Computed values

PBE0-D3(BJ)//ωB97X-D3(BJ) gives dissociative electron attachment to gas-phase HOBr yielding OH⁻ + Br (remark: not checked against measurements) an Eth (thermochemical, 0 K) of 0.47 eV.
PBE0-D3(BJ)//ωB97X-D3(BJ) gives the gas-phase ion-pair formation e⁻ + Cu(acac)(C2H4) → Cu(acac)⁻ + C2H4⁺ + e⁻ (acac: acetylacetonato) (remark: not checked against measurements) an Eth (thermochemical, 0 K) of 11.46 eV.